Simulation summary

Calculations on B at the coincidence-site interface joining Ir(111) to TiN(001) (most stable interstitial configuration, interfacial area of 1.02 nm² per solute, 16:11 surface-cell matching, rotated 4.3°, strains of 3.6% and 0.3% applied to TiN) with r2SCAN meta-GGA (remark: not checked against measurements; an idealized interface, with no sites tried inside the TiN) yield a segregation energy relative to an interstitial site in bulk Ir (negative = favorable segregation) of -2.46 eV.